Computed values

| Compound | Symmetry | System | Functional | Remark | Result |
|---|---|---|---|---|---|
| orthorhombic Co₂Si | Pnma | randomly distributed Si_Co substitutional defects, 18% of Co sites or 12.0 defects per 100 total sites, initial magnetic moments parallel, no phonons, isotropic average | r²SCAN + Kubo-Greenwood on PBEsol geometries | the host has few or slow carriers, so it may be off severalfold; any ferromagnetism of this host is weak, and may not be real; a cell changed shape, which a film might not allow; this functional tends to overestimate metals' moments | ρ0↑ (↑ = spin parallel to the starting moments) 280 μΩ·cm; ρ0↓ (↓ = spin antiparallel to the starting moments) 800 μΩ·cm |
| amorphous 1:3:6 indium-gallium-zinc oxide | - | O atom (neighbours Ga at 1.80 Å (which has 4 O), Zn at 1.91 Å (4 O), Zn at 1.92 Å (5 O); 3.78 Å from the defect) at an O vacancy (charge 0; the missing O was bonded to 2 Ga and 1 Zn; nearest metals Ga at 1.0 Å, Ga at 2.0 Å, Zn at 2.4 Å, Zn at 3.1 Å and Zn at 3.6 Å) | LAK ΔSCF on r²SCAN geometries | not checked against measurements; a learned potential made the glass | O 1s core-level binding energy shift relative to the O average in the defect-free film -0.07 eV |
| near-interface Hf-O bond (regular, non-defective) in the HfO₂/Ge(001) stack | - | 1.8 Å into the amorphous HfO2 from interface 1, the upper (001) face of Ge against HfO2, total charge 0, reaction: among the atoms of Hf-O + HF, a step that breaks O-Hf, O-Hf, O-Hf, O-Hf, Hf-O and O-H and forms O-Hf and O-H | r²SCAN + transition-state theory with a kT/h prefactor | one path at one site in one model; a more direct path may be much lower; not checked against measurements | log₁₀ of the forward reaction rate (s⁻¹) including zero-point energy at 125 °C -9.9; log₁₀ of the forward reaction rate (s⁻¹) including zero-point energy at 400 °C -0.3; log10 of the reverse-reaction rate per second with zero-point vibrational energy correction, 125 °C -17.3; log10 of the reverse-reaction rate per second with zero-point vibrational energy correction, 400 °C -4.7 |
| wurtzite AlN | - | Cr-for-Al substitution (Cr_{Al}), charge +2, spin 1/2, about Cs symmetry, nucleus: Cr with 4 N at 1.79 to 1.81 Å, part of the defect and with the most spin | DD-PBE0 on HSE06 geometries | - | site spin magnetisation (Voronoi-cell integration) 1.077 electrons |
| zinc-blende AsGa | F4̄3m | interstitial Ta atom (Taᵢ), charge +2, spin 3/2, about Td symmetry, nucleus: Ga with 4 As at 2.37 to 2.54 Å and 1 Ta at 2.68 Å, 2.68 Å from the atom with the most spin, mean of 4 alike | PBEsol on HSE06 geometries | the isotropic part lacks core polarization | isotropic hyperfine parameter a(⁶⁹Ga) 1.76 MHz; Ga-69 dipolar hyperfine constant A_dip (A∥ = A_iso + 2A_dip) 2.24 MHz |
| gallium zinc oxide (amorphous, 1 Ga per 2 Zn) | - | O atom (of those within 4 Å) whose 1s level changes most at an O vacancy (charge +2) | LAK on r²SCAN geometries | such values missed their lab check; a learned potential made the glass; most sites include a lasting rearrangement of the glass | average absolute ¹⁷O quadrupole coupling constant C_Q for the 6 sites where O is bonded to 1 Ga and 2 Zn 4.62 MHz; average absolute ¹⁷O quadrupole coupling constant C_Q for the 10 sites where O is bonded to 1 Ga and 3 Zn 3.01 MHz |
| NH₂/H-terminated Si(100)-(2×1) (one of each per dimer, all NH₂ on the same side of the dimer row) | - | surface Si atom (bonded to 3 Si, and to Ru of the adsorbate; 4.4 Å below the adsorbate-free surface's top heavy atom) beside reacted RuO4 (split into ORu (on Si) and 3 × O (on Si)), coverage = 0.85/nm2 | r²SCAN+rVV10 | other products may be lower | minimum bond distance r_min(Si–Si) 2.25 Å; Si-Si bond length (max) 2.39 Å; length of the Si-Ru bond to the adsorbed species 2.29 Å |
| initially bare CoSi2(111), ending in a Si-Co-Si trilayer, after adsorbing 8.2 I per nm² | - | removal of one surface atom as Co(g), 1.10 nm² cell | r²SCAN+rVV10 | not checked against measurements; an upper bound | lowest removal energy found among the sites, with any ligands supplied by the surface 6.56 eV |
| reaction Ir(MeCp)(cod)* → Ir(cyclo[CH2CH2CHCHCH2CHCHCH])(MeCp)* + H* on Ir(100) | - | cod: 1,5-cyclooctadiene | rev-vdW-DF2 | this method missed its lab check | barrier height from the adsorbed reactant to the transition state 0.63 eV; Ea,app (from the gas-phase reactant) -1.07 eV |
| wurtzite GaN | P63mc | F on N's site next to Mg on Ga's site, charge -1 | r2SCAN | - | QTAIM charge of a single N atom 2.9 Å away from the defect centre -1.61 e; QTAIM charge of a single N atom 3.0 Å away from the defect centre -1.59 e; QTAIM charge of a single Ga atom 3.1 Å away from the defect centre 1.62 e; QTAIM charge of a single Ga atom 3.2 Å away from the defect centre 1.60 e; QTAIM charge of a single Ga atom 3.4 Å away from the defect centre 1.61 e; QTAIM charge of a single N atom 3.4 Å away from the defect centre -1.60 e |
| CoCp(CO)2 adsorbed on Co/Si-terminated CoSi(100) precovered with 15.4 H per nm² | - | 1.56 nm² surface supercell | rev-vdW-DF2 | this method missed its lab check on clean surfaces | adsorption energy ΔE_ads (exothermic negative) -1.46 eV; ΔE_ads relative to the clean surface (positive = weaker adsorption) 0.76 eV |
| adsorbed Rh(CF₃C(O)CC(CF₃)O)(CO)₂ on the (100) surface of rhodium | - | - | rev-vdW-DF2 | - | shortest Rh(adsorbate)–Rh(surface) bond length 2.58 Å; nearest-neighbour C_ads–Rh_surf distance 2.01 Å; nearest-neighbour O_ads–Rh_surf distance 2.07 Å; longest intra-adsorbate Rh-C bond length 2.04 Å; longest intra-adsorbate C-O bond length 1.35 Å; internal Rh-O bond length of the adsorbate 2.15 Å |
| free-standing wurtzite (P6_3mc) ZnO(0001) slab with 10 cation layers | - | 2 H⁺ on the negative surface balanced by as many OH⁻ on the positive surface, adsorbed in a 36 Å² (2×2) cell | r²SCAN+rVV10 | not checked against measurements | effective CN in cation plane 7, counted from the surface toward which the polarization points 4.0; effective CN in cation plane 8, counted from the surface toward which the polarization points 4.0; effective CN in cation plane 9, counted from the surface toward which the polarization points 4.0; effective CN in cation plane 10, counted from the surface toward which the polarization points 3.8 |
| cubic Mo | Im3̄m | Al_Mo–S_Mo defect pair, separated by 3.07 Å, their lattice sites by 3.15 Å, 4 host atoms adjacent to both, 108-site supercell | PBEsol on rescaled r²SCAN geometries | the same calculation in r2SCAN missed its lab check on indium's pairs in Cu and Ag; may not be converged with the k-mesh | binding energy of the complex (positive if association is favoured) -0.099 eV |
| a shorted capacitor of wurtzite AlN (0001) between Ru(0001) electrodes | - | 8 cation planes thick, hcp Ru strained to fit the film, abrupt single-domain model, with 2/3 N added for each outermost cation at its top interface, polarized away from the top interface | r²SCAN+rVV10 | not checked against measurements; includes any change in the interface's reconstruction | excess-N formation energy E_f relative to the stoichiometric interface (μN from N₂ at 0 K, uncorrected) 0.42 eV per N added |
| orthorhombic HfO₂ | Pca2₁ | Y–Y defect pair (Y_{Hf}–Y_{Hf}), charge -1, spin 1/2, about C1 symmetry, nucleus: Y with 8 O at 2.15 to 3.02 Å, part of the defect, 2.38 Å from the atom with the most spin | DD-PBE0 on HSE06 geometries | this charge is never the stable one; the electron may be partly the host's own; the isotropic part lacks core polarization | isotropic HFCC of ⁸⁹Y 1.19 MHz; anisotropic ⁸⁹Y hyperfine parameter b (A∥ = a + 2b) -0.55 MHz |
| wurtzite-type AlN with magnesium substituted on 16.7% and zirconium on 16.7% of the cation sites | - | biaxially strained (-2%) (0001) film, single Al₃₂Mg₈Zr₈N₄₈ SQS, coherent polarization reversal through the layered hexagonal phase | r²SCAN+rVV10 | this method missed its lab check; real films switch at far lower fields | Ec (intrinsic, max. path slope, forward) 32.7 MV/cm; intrinsic coercive field from the maximum slope of the switching path, backward 32.1 MV/cm |
| α-Al₂O₃ | - | Pt-for-Al substitution (Pt_{Al}), M_tot = 1 μ_B at q = +2, M_tot = 0 μ_B at q = +1 | HSE06 | from an extrapolated curve; such barriers missed their lab check, and real ones can be far lower | Marcus activation energy for hole capture by the defect in charge state +1 0.18 eV |
| β-Si₃N₄(0001) covered with OH (6.0 nm⁻²) and NH (6.0 nm⁻²) | - | band of the O-H stretch of hydrogen-bonded OH bonded to Si (2 modes per cell) at the reacting site before the step O-H* + SiMe3(NMe2) → O-SiMe3* + HNMe2, 1.5 nm² supercell | PBEsol | not checked against measurements | infrared intensity I⊥ (per cell, field perpendicular to the surface plane) 33 km/mol |
| amorphous 5:1:3 indium-gallium-zinc oxide | - | In atom (bonded to 5 O at 2.07 to 2.25 Å), quenched structure 6, no defects | r²SCAN with semicore states | such values missed their lab check, which had only other elements; a learned potential made the glass | ¹¹⁵In NMR quadrupolar coupling parameter C_Q -132 MHz |
| zircon-type HfO₄Si | - | vanadium-for-Hf substitution, q = -2, S = 3/2, approximately C_2v symmetry | r²SCAN on HSE06 geometries | - | total spin-up minus spin-down population of the Hf atoms 0.03 electrons; total spin-up minus spin-down population of the O atoms 0.24 electrons; total spin-up minus spin-down population of the Si atoms 0.02 electrons; total spin-up minus spin-down population of the V atoms 2.70 electrons |
| O vacancy decorated with 2 H atoms near the amorphous ZrO₂/amorphous Al₂O₃ interface | - | distance from interface 1 into the amorphous Al₂O₃: 0.1 Å | HISS | one site in one model; the defect moves or rebonds away from this site; a lower structure may be missing; the passivant doesn't stay bonded at the defect; its depth differs with its charge; not checked against measurements | energy released on binding 2 free H atoms, for EF = E_VBM of amorphous ZrO₂ 11.22 eV; total binding energy with respect to 2 isolated H atoms (positive = stable), Fermi level at the middle of the a-ZrO₂ band gap 5.37 eV |
| wurtzite-type Al₀.₆₇Sc₀.₃₃N with calcium substituted on 2.08% and titanium on 2.08% of the cation sites | - | zero stress, one Al₃₀Sc₁₆TiCaN₄₈ SQS supercell, coherent switching path through the planar layered-hexagonal structure | r2SCAN | the same calculation in r2SCAN+rVV10 missed its lab check; real films switch at far lower fields | Ec (intrinsic, max. path slope, forward) 12.7 MV/cm; intrinsic coercive field from the maximum slope of the switching path, backward 12.2 MV/cm |
| cubic NZr | Fm3̄m | Cd-for-N substitution (Cd_{N}) | PBEsol on r²SCAN geometries | not checked against measurements | defect formation energy of dissolved Cd, chemical potentials set by bulk Cd and N₂ 9.52 eV |